Task: estimate the DFT-r2SCAN result for MgZnSSe (R3m) (-2.4% biaxial strain in the (10-10) plane, other dimensions held).
Answer: total energy per atom referenced to zero strain 12.63 meV per atom and average in-plane stress (σxx + σyy)/2 (tensile > 0) -3.798 GPa

Q: What does DFT-r2SCAN give for monoclinic Ba6Se3TeS2 (#12) ((001) in-plane biaxial strain of -3%)?
A: The total energy per atom referenced to zero strain is 17.46 meV per atom and the average in-plane stress (σxx + σyy)/2 (tensile > 0) is -2.651 GPa.

Q: What does PET-OMat-S (machine-learned potential) give for tetragonal BeK2GeTe4 (#82) ((001) in-plane biaxial strain of +1%)?
A: The total energy per atom referenced to zero strain is 0.841 meV per atom and the average in-plane stress (σxx + σyy)/2 (tensile > 0) is 0.381 GPa.

Task: estimate the PET-OMat-S (machine-learned potential) result for rocksalt vanadium(IV) carbide (shear strain of +3.38% between the [110] and [001] directions).
Answer: total energy per atom referenced to zero strain 6.382 meV per atom and shear stress 6.808 GPa

Q: What does DFT-PBEsol give for MgZn3S2Te2 (C2) (-1.6% uniaxial strain along [100])?
A: The total energy per atom referenced to zero strain is 1.024 meV per atom and the stress along the uniaxial loading direction (positive for tension) is -0.839 GPa.

Q: What does SevenNet-l3i5 (machine-learned potential) give for rhombohedral CuCaF6 (#148) ((0001) in-plane biaxial strain of -1.6%)?
A: The total energy per atom referenced to zero strain is 0.374 meV per atom and the average in-plane stress (σxx + σyy)/2 (tensile > 0) is -0.277 GPa.

Task: estimate the PET-OMat-S (machine-learned potential) result for orthorhombic Ta2ZrC (#65) ((001) in-plane biaxial strain of -1%).
Answer: total energy per atom referenced to zero strain 4.389 meV per atom and average in-plane stress (σxx + σyy)/2 (tensile > 0) -4.281 GPa

Task: estimate the DFT-PBEsol result for In2AlGaP3As (Cm) (+1% biaxial strain in the (010) plane).
Answer: total energy per atom referenced to zero strain 2.082 meV per atom and average in-plane stress (σxx + σyy)/2 (tensile > 0) 1.420 GPa

Task: estimate the PET-OMAD-S (machine-learned potential) result for AgCuAl2O4 (P-6m2) (-0.5% biaxial strain in the (0001) plane).
Answer: total energy per atom referenced to zero strain 0.579 meV per atom and average in-plane stress (σxx + σyy)/2 (tensile > 0) -1.802 GPa

Task: estimate the GFN1-xTB (tight binding) result for Ga4CO4 (I-4) (+1.5% uniaxial strain along [110], other dimensions held).
Answer: total energy per atom referenced to zero strain 1.359 meV per atom and stress along the uniaxial loading direction (positive for tension) 2.043 GPa

Q: What does r2SCAN+rVV10 give for rhombohedral Cd4ZnS2Se3 (#160) ((0001) in-plane biaxial strain of +2%)?
A: The total energy per atom referenced to zero strain is 5.701 meV per atom and the average in-plane stress (σxx + σyy)/2 (tensile > 0) is 1.743 GPa.

Q: What does PET-OMat-S (machine-learned potential) give for rhombohedral ErCsS2 (#166) ((0001)-plane biaxial strain: +2.4%, cell clamped out of plane)?
A: The total energy per atom referenced to zero strain is 10.06 meV per atom and the average in-plane stress (σxx + σyy)/2 (tensile > 0) is 2.224 GPa.

Q: What does DFT-r2SCAN give for FrBe2BO3F2 (R32) (+2% biaxial strain in the (0001) plane, other dimensions held)?
A: The total energy per atom referenced to zero strain is 8.506 meV per atom and the average in-plane stress (σxx + σyy)/2 (tensile > 0) is 4.632 GPa.

Task: estimate the DFT-PBEsol result for orthorhombic MgSr2Sb2 (#36) (under uniaxial strain of -2.4% in the [001] direction).
Answer: total energy per atom referenced to zero strain 1.255 meV per atom and stress along the uniaxial loading direction (positive for tension) -0.491 GPa

Q: What does SevenNet-0 (machine-learned potential) give for In3Al2P4Sb (Imm2) (+1.6% uniaxial strain along [100], other dimensions held)?
A: The total energy per atom referenced to zero strain is 1.936 meV per atom and the stress along the uniaxial loading direction (positive for tension) is 1.492 GPa.

Task: estimate the rigid-ion Morse (force field) result for thortveitite-type scandium digermanate ((100) in-plane biaxial strain of -0.75%).
Answer: total energy per atom referenced to zero strain 1.161 meV per atom and average in-plane stress (σxx + σyy)/2 (tensile > 0) -1.996 GPa